First-principles data

AgNiPt$_4$ [P4/mmm, no. 123] by DFT-r2SCAN (remark: doubtful: it includes the strain energy of another functional's geometry) => E$_{form}$ -0.06 eV/atom
ZnCu$_2$Mg$_4$ (0001) surface [R-3m, no. 166], 14.1 Å thick film by DFT-HSE06 (remark: doubtful: it includes the strain energy of another functional's geometry) => surface energy σ 0.85 J/m²
NbTa$_3$Hf$_2$C$_6$ [P-1, no. 2], neutral carbon self-interstitial (C$_{i}$), cell size N$_{atoms}$ = 24 by DFT-HSE06 => N(E) within ~0.4 eV of E$_F$ 0.236 states/eV per atom
Ni$_2$Co$_3$Rh$_2$Ir [C2/m, no. 12] by DFT-PBEsol => net magnetization 0.85 Bohr magnetons per atom
AlGa$_5$InAs$_7$ [R3m, no. 160], neutral gallium vacancy (VGa) (site 2 of 5), cell size N$_{atoms}$ = 42 by DFT-r2SCAN (remark: doubtful: the moment doesn't fit the electron count, so bands are partly filled on this k-mesh) => computed electronic gap between occupied and empty levels 0.000 eV
AlCuIrRu [P4mm, no. 99], silver incorporated on the copper sublattice (AgCu), 1 in every 8 substituted by PET-OMat-S (machine-learned potential) => substitutional energy 0.79 eV
Ir2In5 [C2/c], (001) surface, 11.4 Å film by DFT-PBEsol => surface energy σ 1.29 J/m²
Mo$_2$C [P-31m, no. 162], silicon incorporated on the carbon sublattice (SiC) (site 1 of 2), 1 in every 9 substituted by SevenNet-l3i5 (machine-learned potential) => substitutional energy 2.32 eV
Zn$_3$Ca$_2$ (100) surface [P4/mbm, no. 127], 14.1 Å thick film by DFT-PBEsol => work function Φ 2.73 eV
SrCo2Ga5 [Immm] by DFT-r2SCAN => N(E) within ~0.4 eV of E$_F$ 0.578 states/eV per atom
K$_2$H$_2$Co$_3$V$_2$O$_{10}$ [C2/m, no. 12] by DFT-PBEsol => N(E) within ~0.4 eV of E$_F$ 0.405 states/eV per atom, spin polarization P close to the Fermi level -88.96 %, maximum atom-resolved spin moment 2.514 μB
Pd2Si [P31m], Mn substituting for Pd (11-fold site), 1 in 18 by DFT-r2SCAN => N(E) within ~0.4 eV of E$_F$ 0.200 states/eV per atom, spin polarization P close to the Fermi level -19.62 %, cell spin magnetic moment 4.145 μB, maximum atom-resolved spin moment 4.102 μB
Mo$_5$V$_3$N$_8$ [P2/m, no. 10], neutral nitrogen vacancy (Vac$_{N}$) (site 3 of 4), cell size N$_{atoms}$ = 32 by HSE03 => N(E) within ~0.4 eV of E$_F$ 0.323 states/eV per atom
Ni$_2$Si$_3$ [P6$_3$/mmc, no. 194], neutral nickel vacancy (VNi), 40-atom supercell, Si-rich conditions by PET-OMat-S (machine-learned potential) => defect formation energy 1.10 eV
Ca2AgAu3Ge2S8 [P2] by DFT-PBEsol => E$_{form}$ -0.66 eV/atom
SnRu [Pm-3m, no. 221], neutral ruthenium vacancy (VRu), 32-atom supercell, Sn-rich conditions by revTPSS (remark: doubtful: it includes the strain energy of another functional's geometry) => defect formation energy 0.28 eV
InCu$_8$ [Immm, no. 71] by PET-MAD-S 1.6 (machine-learned potential) => incompressibility 122 GPa
MgCu2In2S5 [Cm] by DFT-PBEsol => E$_{form}$ -0.69 eV/atom
Cu$_5$Pt$_2$Mn [Pbam, no. 55], neutral platinum antisite on the manganese site (PtMn), cell size N$_{atoms}$ = 32 by DFT-PBEsol => N(E) within ~0.4 eV of E$_F$ 0.419 states/eV per atom, spin polarization P close to the Fermi level 0.89 %, cell spin magnetic moment 4.162 μB, maximum atom-resolved spin moment 3.656 μB
Co$_2$UGe$_2$ [I4/mmm, no. 139], manganese incorporated on the cobalt sublattice (MnCo), 1 in every 10 substituted by MACE-MPA-0 (machine-learned potential) => substitutional energy 0.30 eV
W$_3$NbS$_5$Te$_3$ [P3m1, no. 156], phosphorus incorporated on the sulfur sublattice (PS) (site 3 of 5), 1 in every 15 substituted by r2SCAN+D3(BJ) => cell length a 3.341 Å, unit-cell edge length c 25.70 Å, ⟨d⟩ from the doped site to its 3 NNs 2.446 Å, volumetric strain based on volume per atom -0.437 %
Pt$_8$Te (001) surface [I4/mmm, no. 139], 7.9 Å thick film by mBEEF (remark: doubtful: it includes the strain energy of another functional's geometry) => surface energy σ 1.59 J/m²
In$_3$Pd$_2$Sc$_3$ (10-10) surface [P-62m, no. 189], 12.8 Å thick film by DFT-HSE06 => computed energy gap 0.00 eV
Cu2ZnGeTe4 [I-4], Hf substituting for Cu (site 2 of 2), 1 in 8 by r2SCAN+SOC (remark: doubtful: it includes the strain energy of another functional's geometry) => substitutional energy 0.30 eV
HfAsP [P4/nmm], Sc substituting for Hf, 1 in 8 by DFT-HSE06 => N(E) within ~0.4 eV of E$_F$ 0.275 states/eV per atom
V$_2$TaSi$_6$ [C222, no. 21], tungsten incorporated on the tantalum sublattice (W$_{Ta}$), 1 in every 4 substituted by DFT-PBEsol => N(E) within ~0.4 eV of E$_F$ 0.414 states/eV per atom
Co$_3$Ru$_2$, (100)-oriented film, roughly 11 Å in thickness, a {211} face of the cubic parent, outermost ruthenium substituted with iron by DFT-PBEsol (remark: doubtful) => net magnetization 0.80 Bohr magnetons per atom
Tl2CO3 [C2/m], (001) surface, 19.2 Å film by TM => electron affinity χ 2.78 eV
Cu$_2$BaSi [R-3m, no. 166], nickel incorporated on the copper sublattice (NiCu), 1 in every 16 substituted by DFT-r2SCAN => substitutional energy -0.33 eV
Cu$_5$Pd$_6$Ge, (010)-oriented film, roughly 13 angstroms thick, using the ordered phase's crystallographic axes, outermost copper atoms replaced by nickel by DFT-PBEsol => work function Φ 5.09 eV
AuMgSr (010) surface [Pnma, no. 62], 4.5 Å thick film by BEEF-vdW (remark: doubtful: it includes the strain energy of another functional's geometry) => surface energy σ 0.61 J/m²
Cu$_2$NaKTe$_2$ [P-3m1, no. 164], bismuth incorporated on the tellurium sublattice (BiTe), 1 in every 8 substituted by BEEF-vdW (remark: doubtful) => computed width of the largest electronic gap close to E$_F$ 0.259 eV